Calculated properties

According to rigid-ion Morse (force field), SrCu₂O₂ in I4₁/amd (-1.5% isotropic strain within the (100) plane) has a strain energy per atom of 3.830 meV per atom and an average of the two in-plane principal stresses (tension taken as positive) of -3.110 GPa. At the DFT-PBEsol level, RbLi₂BrCl₂ in Immm (uniaxial strain ε = -1.6% along [010]) shows a strain energy per atom of 0.491 meV per atom and an applied uniaxial stress (σ > 0 for tension) of -0.415 GPa. According to MEAM (force field), V5Ni in P63/mmc (+5.4% shear strain between [1-100] and [0001]) has a strain energy per atom of 1.796 meV per atom and a shear stress of 0.934 GPa. At the PET-OMAD-S (machine-learned potential) level, HgB₂GeO₆ in R-3 (-0.75% isotropic strain within the (11-20) plane) shows a strain energy per atom of 0.836 meV per atom and an average of the two in-plane principal stresses (tension taken as positive) of -1.819 GPa. At the GFN1-xTB (tight binding) level, Pb₆SSe₄Te in P3m1 (+1.2% isotropic strain within the (0001) plane) shows a strain energy per atom of 1.736 meV per atom and an average of the two in-plane principal stresses (tension taken as positive) of 0.883 GPa. According to Stillinger-Weber (force field), Hg₅S₃Se₂ in Cm ([010] axis strained by +2.4%, remaining dimensions unchanged) has a strain energy per atom of 4.311 meV per atom and an applied uniaxial stress (σ > 0 for tension) of 2.159 GPa. According to DFT-PBEsol, LiNbFeSn in F-43m ((001) in-plane biaxial strain of +1%, no out-of-plane cell relaxation) has a strain energy per atom of 2.850 meV per atom and an average of the two in-plane principal stresses (tension taken as positive) of 3.453 GPa. According to Stillinger-Weber (force field), cinnabar CdTe in P3121 (+3.6% shear strain between [11-20] and [0001]) has a strain energy per atom of -0.614 meV per atom and a shear stress of -0.042 GPa. At the DFT (LDA) level, Cd₄ZnS₅ in I-4m2 (-1.6% isotropic strain within the (001) plane) shows a strain energy per atom of 2.294 meV per atom and an average of the two in-plane principal stresses (tension taken as positive) of -0.965 GPa. At the DFT-HSE06 level, HfPtGe in Pnma (+1.5% isotropic strain within the (010) plane) shows a strain energy per atom of 6.905 meV per atom and an average of the two in-plane principal stresses (tension taken as positive) of 4.271 GPa. According to vdW-DF2, TaNbAs₂ in Imm2 (+2.4% isotropic strain within the (001) plane) has a strain energy per atom of 16.29 meV per atom and an average of the two in-plane principal stresses (tension taken as positive) of 5.682 GPa. At the PET-MAD-S 1.6 (machine-learned potential) level, HfNbTaTiC₄ in P-1 (-0.8% isotropic strain within the (100) plane) shows a strain energy per atom of 2.170 meV per atom and an average of the two in-plane principal stresses (tension taken as positive) of -3.898 GPa. According to MACE-MPA-0 (machine-learned potential), Y₄SnSbS₂ in P2/m (-0.8% isotropic strain within the (010) plane) has a strain energy per atom of 1.162 meV per atom and an average of the two in-plane principal stresses (tension taken as positive) of -0.924 GPa. According to DFT-PBEsol, Sr₄Te₃ in R-3m (uniaxial strain ε = -0.8% along [1-100]) has a strain energy per atom of 0.282 meV per atom and an applied uniaxial stress (σ > 0 for tension) of -0.285 GPa. At the N12 level, Sr₂Zn₂As₃ in C2/m (-1.2% isotropic strain within the (001) plane) shows a strain energy per atom of 2.573 meV per atom and an average of the two in-plane principal stresses (tension taken as positive) of -1.341 GPa. At the PET-OMat-S (machine-learned potential) level, AuCuFe₂O₄ in P-6m2 (-1.2% isotropic strain within the (0001) plane) shows a strain energy per atom of 2.482 meV per atom and an average of the two in-plane principal stresses (tension taken as positive) of -2.701 GPa. According to DFT-PBEsol, TlCu2InCl6 in R-3 (-1.5% uniaxial strain along [11-20]) has a strain energy per atom of 0.331 meV per atom and an applied uniaxial stress (σ > 0 for tension) of -0.185 GPa. At the DFT-r2SCAN level, TaNbO₅ in Cm (+1.5% shear, axes [001] and [010]) (remark: doubtful: it relaxed to a cell whose proportions differ from the given one's by over 8%) shows a strain energy per atom of 0.335 meV per atom and a shear stress of 0.317 GPa. At the PET-OMat-S (machine-learned potential) level, Sr2LuBiO6 in C2/m (+1.6% biaxial strain in the (010) plane, other dimensions held) shows a strain energy per atom of 6.982 meV per atom and an average of the two in-plane principal stresses (tension taken as positive) of 4.476 GPa. According to r2SCAN+D3(BJ)-ATM, C₂N₂S in Pbca (+2% isotropic strain within the (100) plane) has a strain energy per atom of 0.855 meV per atom and an average of the two in-plane principal stresses (tension taken as positive) of 0.378 GPa. At the MACE-MPA-0 (machine-learned potential) level, Cu₅Zn₂Ga in I4/mmm (uniaxial strain ε = +3.6% along [110]) shows a strain energy per atom of 2.823 meV per atom and an applied uniaxial stress (σ > 0 for tension) of 1.658 GPa. At the GFN1-xTB (tight binding) level, InAl₄As₄Sb in I-4m2 (+2.4% isotropic strain within the (001) plane) shows a strain energy per atom of 2.886 meV per atom and an average of the two in-plane principal stresses (tension taken as positive) of 0.728 GPa. According to PET-OMat-S (machine-learned potential), IrCo₄ in C2/m (uniaxial strain ε = -2.4% along [100]) has a strain energy per atom of 6.501 meV per atom and an applied uniaxial stress (σ > 0 for tension) of -7.523 GPa. At the PET-OMat-S (machine-learned potential) level, HfTi3O8 in Cm (-1% biaxial strain in the (001) plane) shows a strain energy per atom of 1.879 meV per atom and an average of the two in-plane principal stresses (tension taken as positive) of -2.424 GPa. At the GFN1-xTB (tight binding) level, TaNb₉ in P4/mmm (-1% isotropic strain within the (001) plane) shows a strain energy per atom of 1.385 meV per atom and an average of the two in-plane principal stresses (tension taken as positive) of -1.446 GPa. According to DFT (LDA), rhombohedral As₂Te₃ (uniaxial strain ε = +0.8% along [0001]) has a strain energy per atom of 0.238 meV per atom and an applied uniaxial stress (σ > 0 for tension) of 0.326 GPa. According to PET-OMat-S (machine-learned potential), tetragonal Zn₂TiO₄ (-1.5% isotropic strain within the (001) plane) has a strain energy per atom of 2.957 meV per atom and an average of the two in-plane principal stresses (tension taken as positive) of -2.862 GPa. At the GFN1-xTB (tight binding) level, Si4CSn3 in Pmm2 (-2% biaxial strain in the (001) plane) shows a strain energy per atom of 6.787 meV per atom and an average of the two in-plane principal stresses (tension taken as positive) of -2.450 GPa. At the r2SCAN+rVV10+SOC level, Fr₃RbCu₄ in Pmmm (+1% isotropic strain within the (001) plane) shows a strain energy per atom of 0.542 meV per atom and an average of the two in-plane principal stresses (tension taken as positive) of 0.232 GPa. According to DFT-PBEsol, Ga₂AlAs₃ in I-4m2 (+1.2% isotropic strain within the (001) plane) has a strain energy per atom of 2.118 meV per atom and an average of the two in-plane principal stresses (tension taken as positive) of 1.289 GPa. At the DFT-PBEsol level, AgZnGaS₃ in Cm (-2% isotropic strain within the (001) plane) shows a strain energy per atom of 5.440 meV per atom and an average of the two in-plane principal stresses (tension taken as positive) of -1.995 GPa. At the MACE-MPA-0 (machine-learned potential) level, Mn4NiC2As in P-6m2 (+0.8% biaxial strain in the (11-20) plane) shows a strain energy per atom of 0.697 meV per atom and an average of the two in-plane principal stresses (tension taken as positive) of 1.302 GPa.